Calculated properties

Formula, Case, Theory, Remark, Change in the interfacial barrier E_C − E_F on ferroelectric switching (P away from minus toward the electrode) [eV]
"shorted BaTiO3-based FeCAP (P4mm phase, (001) orientation) with Pt(001) electrodes", "17 cation layers, BaO-terminated, -1% biaxial strain, fcc Pt strained to match the film, abrupt interfaces, single domain", PBEsol with a finer k-mesh on r²SCAN+rVV10 geometries, the same calculation in r2SCAN+rVV10 missed its lab check; includes any change in the interface's bonding, -0.45